AgCuAl2 (P4/mmm)
functional: PET-OMat-S (machine-learned potential)
atomic volume: 15.2 Å³/atom